First-principles data

Within B3LYP-D4/C-PCM with no outer waters, the [RuF(OH)3(H2O)2]⁻ anion in water (octahedral, doublet) is found to have an O–H bond length for the most positively charged H of 0.972 Å, a zero-point energy of 236.8 kJ/mol and a CN of Ru of 6. Within transition-state theory on r2SCAN+rVV10, the reaction HfCp(OMe)3 → Hf(C5H5)(OMe)2* + OMe* (HfCp(OMe)3 = (cyclopentadienyl)trimethoxohafnium) at a full inhibitor layer of acetylacetone (enol) (bound by Hacac → C5H7O2* + ½ H2; 2.7 per nm²) on bare W(110) surface (1.48 nm² cell, gas at 10 Pa) (remark: not checked against measurements; the product can fall back, so it assumes a further step that takes 1 s; with estimated vibrations) is found to have a log10(r_net / s⁻¹) per site at 150 °C, competing reactions neglected of -27.0, a log10(r_net / s⁻¹) per site at 250 °C, competing reactions neglected of -23.9 and a log10(r_net / s⁻¹) per site at 350 °C, competing reactions neglected of -23.1. the bcc-Mo(110)/B1-TiN(001)/bcc-Mo(110) trilayer with 4 atomic layers of TiN (listed from the bottom up, matched at 7:5:7 surface cells, strained by up to 2.6%, each crystal's close-packed rows turned from the last one's by 9° then 9°) was studied in LAK + Landauer transport (remark: the same calculation in r2SCAN missed its lab check on sharp joins of pure metals; an idealized interface), where its RA equals 1.78 fΩ m², its mean reflection coefficient for electrons equals 67.7 % and its Landauer–Büttiker conductance per unit area equals 0.3795 ×10¹⁵ S/m². [SnCl(OH)3(H2O)2](aq) + H⁺(aq) + Cl⁻(aq) = [SnCl2(OH)2(H2O)2](aq) + H2O was studied in LC-ωPBE-D3(BJ)/SMD//B3LYP-D4 with no outer waters and a literature proton hydration energy (remark: not checked against measurements, and ωB97M-V/SMD's mean absolute error on binding constants is 8.1 log units), where its log K_eq at 25 °C equals 10.4. Within r2SCAN, the aluminum adatom on the aluminum-terminated (11-1) face of CuAl (C2/m) (top atoms shifted to the lowest form found in the cut's own cell, cell with β = 125°) (remark: this method missed its lab check on pure metals' adatoms; a lower path may exist; another, rearranged cut of this plane is lower; this form of the face wouldn't be stable in equilibrium) is found to have an energy barrier to migration at right angles to [1-10] of 0.94 eV. Within LAK on r2SCAN+rVV10 geometries, 2H-MoSe2 (P63/mmc) with Ta on 2% of the Mo sites (3.2×10²⁰ cm⁻³) (bulk layered crystal, periodic array of neutral dopants, at the undoped r2SCAN+rVV10 lattice, no spin-orbit coupling) (remark: the same calculation in HSE06 missed its lab check) is found to have a computed shift in bandgap energy from the undoped to the doped crystal (host-like band edges) of -0.023 eV. the gas-phase dissociative ionization e⁻ + Si2H4 → SiH2⁺ + SiH2 + 2 e⁻ (parent molecule: disilene) was studied in B2GP-PLYP-D3(BJ)//ωB97X-D3(BJ) (remark: not checked against measurements), where its thermodynamic threshold (T = 0 K) equals 11.53 eV. Within HISS, a Ta interstitial (Ta_{i}) in Si (net spin 2 μB at charge +1 and 1 μB at charge 0) (remark: the spin is unsure; such values missed their lab check) is found to have an emission FWHM at 0 K for electron capture in charge state +1 of 0.11 eV and a free-to-bound emission linewidth at 0 K (hole capture in charge state 0) of 0.11 eV. Within r2SCAN+rVV10, H on the O sublattice at the 180° domain boundary on (010) in polar orthorhombic HfO2 (Pca2_1, No. 29) (with the tetragonal pattern reversed and the polar layers in register, which is locally Pbca, charge +1, defect at (0.25, 0.25, 0.25) of the non-polar parent's cell, 4-fold O site, one defect per 53 Å² of wall) is found to have a min. H bond length (most stable DW site) of 2.10 Å, a QTAIM (Bader) net charge of H at its lowest-energy position at the domain wall of -0.65 e, a shortest H bond length in the preferred domain of 2.10 Å and a Bader charge on H in the energetically favoured domain of -0.65 e. the gas-phase dissociation ZnEt2(OH2)⁻ (in loosely held pieces) → ZnEt(OH2)⁻ (as loosely held pieces) + C2H5 was studied in ωB97M-V//ωB97X-D3(BJ) (remark: not checked against measurements; the ion is at best metastable; a dipole-bound anion wouldn't show in this basis), where its 0 K dissociation energy equals 1.42 eV. the reaction CH3CO* + O* → CH2CO* + OH* on Ni(111) was studied in optB88-vdW//rev-vdW-DF2 (remark: the same calculation in rev-vdW-DF2 missed its lab check; the barrier may be too low, as DFT didn't follow the whole path), where its barrier height from the separately adsorbed reactants equals 1.15 eV. polar orthorhombic (Pca21) ZrO2 with Sr on 6.25% of the cation sites and compensating vacancies on 3.12% of the O sites ((001) film at -2% biaxial strain, one quasi-random Zr30Sr2O62 cell, single domain, axis 1 the long one and 3 along the polarization as counted from fluorite) was studied in LDA (remark: not checked against measurements), where its piezoelectric tensor component e31 equals -0.14 C/m², its piezoelectric tensor component e32 equals -2.39 C/m², its piezoelectric tensor component e15 equals 0.06 C/m² and its piezoelectric tensor component e24 equals 0.71 C/m².